Simulation summary

compound  space group  system  theory  work function [eV]
(151) orthorhombic Ni9Sn surface  Cmmm  -  r2SCAN meta-GGA  4.8
Ni2Pd4CuAu  P4/mmm  (201) surface  r2SCAN meta-GGA  4.9